Simulation summary

[linear response in r2SCAN] Ni3N (P6322): r2SCAN e-ph coupling parameter λ (incl. SOC correction, if any) = 0.31
[linear response in r2SCAN] LaPdO3 (Pnma): r2SCAN e-ph coupling parameter λ (incl. SOC correction, if any) = 0.98